formula  case  method  remark  result
otherwise adsorbate-free Si(001)-2×1 at −1.5% in-plane strain  reaction H* + H* → H2(g) (recombinative desorption) at neighbouring atoms of two dimers in one row (Si-H and Si-H), 2.29 nm² slab cell  transition-state theory on rev-vdW-DF2//r²SCAN+rVV10  r2SCAN+rVV10 missed its lab check on barriers; a state with two lone dangling bonds may have a lower, spin-polarized form  log₁₀ of the first-order rate constant for barrier crossing at 400 °C, in s⁻¹ 1.0; log₁₀ of the first-order rate constant for barrier crossing at 600 °C, in s⁻¹ 3.9; log₁₀ of the first-order rate constant for barrier crossing at 800 °C, in s⁻¹ 5.7; log₁₀ of the first-order rate constant for barrier crossing at 1000 °C, in s⁻¹ 6.9
α-cristobalite SiO₂ cut along the (101) plane and hydroxylated to 4.9 Q³ Si–OH groups per nm²  etch step (*O)3SiCl + HF(g) + H2O(g) → (*O)3SiF + HCl(g) + H2O(g) (HF replacing Cl, with H2O as the proton's relay), periodic slab with a lateral area of 1.63 nm²  transition-state theory on r²SCAN+rVV10  this method missed its lab check on barriers  log10(k/s⁻¹) for barrier crossing from the adsorbed state at 25 °C -4.9; log10(k/s⁻¹) for barrier crossing from the adsorbed state at 250 °C 2.0; log10(k/s⁻¹) for barrier crossing from the adsorbed state at 600 °C 5.6